compound; space group; case; theory; wavenumber below which modes carry 50% of the heat in a polycrystal with 100 nm grains [cm⁻¹]; wavenumber below which modes carry 90% of the heat in a polycrystal with 100 nm grains [cm⁻¹]
Gd4Si3S12; R3c; at 600 K; DFT-r2SCAN; 41; 138